[BEEF-vdW] V9Te5Se3 (P1, No. 1) (remark: doubtful: it includes the strain energy of another functional's geometry): enthalpy of mixing ΔH_mix from the P1 end members V9Se8 and V9Te8 = 17.00 meV per atom
[HSE] V9Te2Se6 (P1) (remark: doubtful: it includes the strain energy of another functional's geometry): enthalpy of mixing ΔH_mix from the P1 end members V9Se8 and V9Te8 = 29.66 meV per atom